We ran hybrid DFT (HSE06) on Sb3Se2 [#166] (-3.6% (0001) biaxial strain, out-of-plane dimension fixed) and found that its mean density of states in a window of roughly ±0.2 eV centred on EF is 0.496 states/eV per atom, its energy relative to the unstrained structure is 25.19 meV per atom and its average in-plane stress (tensile positive) is -4.472 GPa.
We ran DFT (r2SCAN) on W2Mo2Si7Ge [#107] and found that its enthalpy of formation is -0.33 eV atom⁻¹.
When YCu3Al2 [#191] is calculated with PET-OMat-S (machine-learned potential), the shear modulus (VRH average) is 57.62 GPa, the polycrystalline Young's modulus (Hill) is 144.1 GPa, the elastic stiffness coefficient c11 is 158.2 GPa, the elastic stiffness coefficient c12 is 63.27 GPa, the elastic stiffness coefficient c13 is 56.88 GPa and the elastic stiffness coefficient c33 is 200.4 GPa.
When Nb2MoPt [#123] is calculated with DFT (r2SCAN), the mean density of states in a window of roughly ±0.2 eV centred on EF is 0.886 states/eV per atom, the mean carrier speed at the Fermi energy is 4.023 10⁵ m/s, the ħω_p (directional average) is 5.394 eV, the ħω_p,ab is 5.205 eV, the bare c-axis plasma frequency ωp,c is 5.753 eV and the orientationally averaged ρλ figure of merit is 7.973 10⁻¹⁶ Ω m².